Calculated properties

PdIrMgY (F-43m); r²SCAN; mean atomic volume: 18 Å³ per atom
6H-Ru2CdBa3O9; r²SCAN; EFG V_zz (Cd): 0.036 ×10²¹ V/m²; cadmium electric field gradient (EFG) asymmetry parameter: 0.00; EFG V_zz (Ru): -0.081 ×10²¹ V/m²; ruthenium electric field gradient (EFG) asymmetry parameter: 0.00; magnitude of e²qQ/h at the Ru site: 0.901 MHz; highest nuclear quadrupole resonance frequency of ruthenium: 0.270 MHz
lanthanum hafnium oxynitride (I212121); r²SCAN; linear pressure coefficient of E_g: 7.4 meV/GPa; calculated change in band gap per unit volumetric strain: -1.36 eV; calculated direct band gap deformation potential ∂E_g,dir/∂ln V: -1.54 eV; bulk modulus under hydrostatic loading: 184 GPa
C13H21NO2S2 (P21); r2SCAN+rVV10; closest H–O contact distance: 0.98 Å; closest H–N contact distance: 1.02 Å; closest C–H contact distance: 1.08 Å; nearest-neighbour C–C distance: 1.37 Å; closest O–S contact distance: 1.52 Å; closest C–S contact distance: 1.72 Å